With r²SCAN+U, we obtain for FeKCl3 [Pnma, orthorhombic] a maximum altermagnetic spin splitting of 0.02 eV, a mean altermagnetic spin-splitting energy ⟨ΔE⟩ of 0.001 eV and an energy by which the lowest altermagnetic ordering is favored over its best non-AM competitor of 0.0 meV per magnetic atom.
With r²SCAN+U, we obtain for Ni4Li11Te3O19 [P1, triclinic] a ΔE_f of -1.8 eV/atom.
Calculations on double half-Heusler NiFeTi2Sb2 with r2SCAN meta-GGA yield a theoretical density of 7.42 g/cc, an E_hull (compound itself excluded from the hull) of -71 meV per atom and a cohesive energy E_c of 4.54 eV/atom.
With r²SCAN+U, we obtain for CrAl3Fe4O12 [R3, rhombohedral] a net magnetic moment μ of 0.0 Bohr magnetons per atom.
With DFT (PBE), we obtain for Th2YHO5 [P3m1, trigonal] an atomic volume of 14 A^3/atom.
Calculations on Be2BaN2 [I4/mmm, tetragonal] with r²SCAN+rVV10 yield an atomic volume of 11 A^3/atom.
With r2SCAN meta-GGA, we obtain for V2TlS4 [Imm2, orthorhombic] a largest atomic magnetic moment of 1.01 μB, a saturation magnetization of 0.00 T and a FM stabilisation energy against the most favourable competing order of -41 meV per magnetic atom.
Calculations on CsFeO(SO4) [P21] with r2SCAN meta-GGA yield an atomic volume of 19 A^3/atom.
Calculations on Mn2CoNi [P4/mmm] with r2SCAN meta-GGA yield a largest atomic magnetic moment of 3.41 μB, a saturation magnetization of 2.20 T, a magnitude of the spin polarization at the Fermi level of 79 % and a FM stabilisation energy against the most favourable competing order of 89.7 meV per magnetic atom.
Calculations on LiBe2BO3F2 [P1, triclinic] with r²SCAN+rVV10 yield a G-modulus of 45 GPa and a Young's modulus E of 103 GPa.
With r²SCAN+rVV10, we obtain for PdKRbS6 [C2/m, monoclinic] an atomic volume of 24 A^3/atom.
Calculations on CoCuF6 [P2_1/c, monoclinic] with r²SCAN+U yield a calculated direct gap E_g^dir of 1.76 eV.
Calculations on Pt3Y2Ge5 [Ibam, orthorhombic] with r2SCAN meta-GGA yield a ΔE_f of -0.8 eV/atom.
With r²SCAN+rVV10, we obtain for GaIn2BiS6 [P2_1/m, monoclinic] a ΔE_f of -0.7 eV/atom.
Experimentally, Ni3Sb4O6F6 (I-43m) has a density of 5.501 g/cm³ (cubic, X-ray density). Calculations on Ni3Sb4O6F6 [I-43m, cubic] with r2SCAN meta-GGA yield a theoretical density of 5.48 g/cc, an E_hull (compound itself excluded from the hull) of -29 meV per atom and a cohesive energy E_c of 4.28 eV/atom.
Calculations on Bi2Ba4O9 [P-3m1, trigonal] with r2SCAN meta-GGA yield a theoretical density of 6.84 g/cc, an E_hull (compound itself excluded from the hull) of 38 meV per atom and a cohesive energy E_c of 4.67 eV/atom.
With r²SCANh, we obtain for Al2Ag3Te4I [P1, triclinic] a net magnetic moment μ of 0.0 Bohr magnetons per atom.
With r2SCAN meta-GGA, we obtain for AuPdNa [Imma, orthorhombic] a ΔE_f of -0.3 eV/atom.
Calculations on CuLi2N [Pna2_1, orthorhombic] with HSE06 hybrid DFT yield a calculated direct gap E_g^dir of 1.47 eV.
With r²SCAN+rVV10, we obtain for InTeF7 [P-1, triclinic] a theoretical density of 4.56 g/cc, an E_hull (compound itself excluded from the hull) of 67 meV per atom and a cohesive energy E_c of 3.72 eV/atom.
With r2SCAN meta-GGA, we obtain for TcUK2O6 [Fm-3m, cubic] a saturation magnetization of 0.00 T and a FM stabilisation energy against the most favourable competing order of -47 meV per magnetic atom.
With r²SCAN+U, we obtain for γII-lithium iron orthosilicate a ΔE_f of -2.5 eV/atom.
Calculations on FeCs2GeTe4 [C2, monoclinic] with r2SCAN meta-GGA yield an atomic volume of 42 A^3/atom.
When Nb3Ir (Pm-3n) is measured, the density is 11.52 g/cm³. Calculations on Nb3Ir [Pm-3n] with r2SCAN meta-GGA yield a theoretical density of 11.46 g/cc, a cohesive energy E_c of 7.09 eV/atom and a density of states at the Fermi level of 0.54 per eV per atom.